Simulation summary

## WC-type molybdenum mononitride, substitutional zinc on the molybdenum site (Zn_Mo), dopant: Zn, 3.7%
PBEsol results
density of states within about 0.4 eV of the Fermi energy: 0.517 states/eV per atom